DFT results

2H-YCuO₂(11-20) (P6₃/mmc), against: GaAs
functional: band alignment (HSE06, as a correction to r²SCAN+rVV10)
ΔEc relative to GaAs (HSE06): 3.03 eV
valence-band discontinuity ΔEv seen by holes from GaAs (HSE06 hybrid functional): -0.51 eV
HSE06 limiting barrier height for carriers from GaAs: -0.51 eV

Lu₂MgHfO₆(111) (P2₁/c), against: GaAs
functional: band alignment (HSE06, as a correction to r²SCAN)
ΔEc relative to GaAs (HSE06): 2.71 eV
valence-band discontinuity ΔEv seen by holes from GaAs (HSE06 hybrid functional): 2.68 eV
limiting band-offset barrier for carriers from GaAs at the most stable face (HSE06): 2.68 eV

Al2HfO5 (Cmcm), (110) surface, against: GaAs
functional: band alignment (HSE06, as a correction to r²SCAN)
remark: a learned potential puts a cut that couldn't be used 0.23 J/m² lower; the crystal distorts in a learned potential
ΔEc relative to GaAs (HSE06): 3.40 eV
valence-band discontinuity ΔEv seen by holes from GaAs (HSE06 hybrid functional): 2.06 eV
limiting band-offset barrier for carriers from GaAs at the most stable face (HSE06): 2.06 eV

YAlO₃ (yttrium orthoaluminate) (R-3c), (11-20) slab, against: GaAs
functional: band alignment (HSE06, as a correction to r²SCAN)
remark: about 0.8 eV more on a face of like energy
ΔEc relative to GaAs (HSE06): 3.00 eV

Ra3Mo2O9 (R-3c), (01-12) surface, against: GaAs
functional: band alignment (HSE06, as a correction to r²SCAN+U)
ΔEc relative to GaAs (HSE06): 1.42 eV
valence-band discontinuity ΔEv seen by holes from GaAs (HSE06 hybrid functional): 1.42 eV
limiting band-offset barrier for carriers from GaAs at the most stable face (HSE06): 1.42 eV